DFT results

r²SCAN+rVV10 gives LiMgMnIn14As16 [Fmm2] a magnetic moment of 0.12 μB per atom. DFT-r2SCAN gives Hf12Re5Os4Ag5 [P4/mmm] a bulk modulus of 179 GPa. DFT-HSE06 predicts that Ta2V4O9 [P-3c1] has a calculated band gap of 2.54 eV. DFT-HSE06 predicts that Na7Cu2Ag2TlAs4 [P1] has a calculated band gap with spin-orbit coupling of 0.83 eV. DFT-r2SCAN gives BaSr2La9Cu6N12 [Amm2] (species: N2) a mean energy to give off all its N2 of 5.05 eV per molecule and a mass that it can give off as N2 of 8.0 %. r²SCAN+rVV10 gives NaLiTlMgSbSe4(10-10) surface [P6_3mc] a surface energy of 0.49 J/m². DFT-r2SCAN gives B-niobium(V) oxide a mean surface energy of the equilibrium shape of 0.88 J/m², a share of the equilibrium shape on its main form of face of 33 %, a flatness of the equilibrium shape of 1.08, an elongation of the equilibrium shape of 1.33, a sphericity of the equilibrium shape of 0.90 and a formation energy of a 5 nm particle of -2.801 eV per atom. DFT-r2SCAN gives CdTi4(AsO4)6 [P-1] a magnetic moment of 0.00 μB per atom.